DFT results

When ordered PbS0.4Se0.6 in I4/mmm is calculated with GGA-PBEsol, the lattice constant a is 4.263 Å, the lattice constant c is 30.10 Å, the density is 8.115 g/cm³, the mean distance to the nearest neighbour is 2.967 Å and the shortest distance between two atoms is 2.922 Å.
When a freestanding sheet of MoSe2 is calculated with GGA-PBE, the electron affinity is 3.90 eV.
When the (001) surface of Li2HOI in Pnma (6.5 Å film) is calculated with r²SCAN, the ionization energy is 6.20 eV.
When ordered Ba0.5Sr0.5TaO3 in P4/mmm is calculated with PW91+SOC, the density of states within about 0.4 eV of the Fermi level is 0.241 states/eV per atom.
We ran GGA-PBE on the (110) face of InN in F-43m (10.7 Å film) and found that its surface energy is 1.26 J/m2.
We ran LDA on the (11-20) face of ordered NiP0.5As0.5 in P-6m2 (7.0 Å film) and found that its work function is 5.23 eV.
When Hf3O in R-3c is calculated with LDA, the density of states within about 0.4 eV of the Fermi level is 0.486 states/eV per atom.
We ran GGA-PBE on the point defect B_C (next to 6 Ta) in HfTa3C4 in Pm-3m (1 in 16) (remark: doubtful) and found that its substitution energy is -0.14 eV.
We ran MACE-MPA-0 (machine-learned potential) on the (11-20) face of CaZn2AsSb in P3m1 (4.3 Å film) and found that its surface energy is 0.48 J/m2.
We ran rVV10 on the point defect Va_S^{0} (site 5 of 7) in Mo3ReS7Te in P3m1 (36-atom cell, from the pure elements) and found that its defect formation energy is 3.00 eV.
We ran SCAN on a neutral Ge vacancy (site 2 of 2) in Si2CGe in R3m (32-atom cell, from the pure elements) (remark: doubtful: it includes the strain energy of another functional's geometry) and found that its defect formation energy is -0.31 eV.
We ran LDA on NbWO4 in F222 and found that its volume is 10.9 Å³/atom.
When the (0001) face of Te-I (9.9 Å film) is calculated with GGA-PBEsol, the work function is 4.39 eV. Experimentally, Te (P3121) has a work function of 4.7 eV (contact potential).
When Au8Pb3Ge in P-4m2 is calculated with r²SCAN, the density is 14.85 g/cm³, the mean distance from Pb to its 16 nearest neighbours is 3.354 Å and the mean distance from Ge to its 16 nearest neighbours is 3.318 Å.
We ran PBE+D3(BJ) on the (0001) surface of hcp K in P63/mmc (7.8 Å film) and found that its work function is 2.46 eV. When K (Im-3m) is measured, the work function is 2.25 eV (approximate, photoelectric threshold).
We ran MACE-MPA-0 (machine-learned potential) on the point defect Mo_V in sulvanite Cu3VS4 (1 in 4) and found that its substitution energy is 1.41 eV.